{"formula": "clean ruthenium (0001) surface", "case": "reaction Ru(EtCp)2 → C14H17Ru* + H* (by C-H scission; Ru(EtCp)2 = bis(ethylcyclopentadienyl)ruthenium) at a full inhibitor layer of acetic acid (bound by AcOH → C2H3O2* + ½ H2; 7.6 per nm²), lateral cell area 1.57 nm², under 10 Pa of gas", "xc": "transition-state theory on optB88-vdW//r2SCAN+rVV10", "remark": "not checked against measurements; from a constrained structure, not a true saddle; the final products' energy is unknown; the inhibitors move aside, over an unknown barrier; with estimated vibrations", "log10 of the net rate per site in s⁻¹ at 150 °C, ignoring competing reactions": -37.9, "log10 of the net rate per site in s⁻¹ at 250 °C, ignoring competing reactions": -31.0, "log10 of the net rate per site in s⁻¹ at 350 °C, ignoring competing reactions": -26.3}
{"formula": "clean copper (111) surface", "case": "reaction C4H9S* + H2 → BuSH + H* at a full inhibitor layer of butanethiol (bound by BuSH → C4H9S* + ½ H2; 6.1 per nm²), lateral cell area 1.48 nm², under 10 Pa of gas", "xc": "transition-state theory on rev-vdW-DF2//r2SCAN+rVV10", "remark": "r2SCAN+rVV10 missed its lab check on layers' densities and losses; a higher saddle may lie on the way", "log10 of the net rate per site in s⁻¹ at 150 °C, ignoring competing reactions": -10.4, "log10 of the net rate per site in s⁻¹ at 250 °C, ignoring competing reactions": -7.8, "log10 of the net rate per site in s⁻¹ at 350 °C, ignoring competing reactions": -6.0, "log10 of the net rate per site in s⁻¹ at 450 °C, ignoring competing reactions": -4.8}
{"formula": "bare Mo(110)", "case": "reaction Mo(NtBu)2(NMe2)2 → Mo(NtBu)2(NMe2)* + NMe2* (Mo(NtBu)2(NMe2)2 = bis(tert-butylimido)bis(dimethylamido)molybdenum) at a full inhibitor layer of 3-hexyne (bound by hexyne → C6H9* + ½ H2; 3.3 per nm²), less one molecule per cell,, 1.54 nm² cell, gas at 10 Pa", "xc": "transition-state theory on rev-vdW-DF2//r2SCAN+rVV10", "remark": "not checked against measurements; a product has no bond to the surface, and might desorb; from a constrained structure, not a true saddle; with estimated vibrations", "log10 of the net rate per site in s⁻¹ at 150 °C, ignoring competing reactions": -33.2, "log10 of the net rate per site in s⁻¹ at 250 °C, ignoring competing reactions": -28.3, "log10 of the net rate per site in s⁻¹ at 350 °C, ignoring competing reactions": -24.9}
{"formula": "bare W(110)", "case": "reaction MoCp2H2 → MoH(C5H5)2* + H* (MoCp2H2 = bis(cyclopentadienyl)dihydridomolybdenum) at a full inhibitor layer of aniline (bound by aniline → C6H6N* + ½ H2; 2.0 per nm²), 1.48 nm² cell, gas at 10 Pa", "xc": "transition-state theory on optB88-vdW//r2SCAN+rVV10", "remark": "not checked against measurements; a spectator ligand has slipped on or left its metal; assumes that the H is carried off; from a constrained structure, not a true saddle; with estimated vibrations", "log10 of the net rate per site in s⁻¹ at 150 °C, ignoring competing reactions": -3.7, "log10 of the net rate per site in s⁻¹ at 250 °C, ignoring competing reactions": -1.3, "log10 of the net rate per site in s⁻¹ at 350 °C, ignoring competing reactions": -1.1}